First-principles data

| Compound | Symmetry | System | Method | Remark | ΔEf [eV] |
|---|---|---|---|---|---|
| La2Rh4GaSn3 | P-4m2, tetragonal | neutral tin monovacancy (5-fold site), 30-site supercell, all Δμ = 0 relative to the elemental phases | HSE06 | doubtful: it includes the strain energy of another functional's geometry | 3.11 |